When Cr₅B₂As in I4/mcm is calculated with r2SCAN, the D_calc is 6.76 g/cm^3, the energy relative to the most stable decomposition products is 107 meV per atom, the cohesive energy per atom is 4.29 eV per atom and the electronic density of states at the Fermi level N(EF) is 0.58 per eV per atom.

We ran r2SCAN+rVV10 on SiSeF₈ in P4̄2₁m and found that its theoretical Eg^dir is 5.36 eV.

When Na₂CuO₂ in Cmc2₁ is calculated with HSE06, the theoretical band gap Eg is 2.46 eV.

We ran r2SCAN+rVV10 on the Zn₁₁P₆S₂(110) surface in I4̄3m (remark: may be polar) and found that its specific surface energy is 0.80 J/m2.